Simulation summary

Measurements on ZrSiO4 (body-centred tetragonal, I41/amd) find a band gap of 6.5 eV (approximate). We ran HSE on ZrSiO₄ (No. 63) and found that its theoretical Eg is 4.53 eV.

In experiments on HgIn2Se4 (defect chalcopyrite, I-4), the density is 6.3 g/cm³. When HgIn2Se4 (Fd-3m) is calculated with r2SCAN+rVV10, the D_calc is 6.67 g/cc, the decomposition energy ΔEd (compound minus competing phases) is 6 meV atom⁻¹ and the cohesion energy is 2.98 eV per atom.

We ran LDA on Ni₆Dy₃CaP₆O₂ (No. 99) (remark: 4f moments left out) and found that its net magnetization is 0.00 Bohr magnetons per atom.

We ran r²SCAN on a (11-20) slab of ReWSi₂ (No. 187) and found that its surface energy γ is 2.63 J/m2.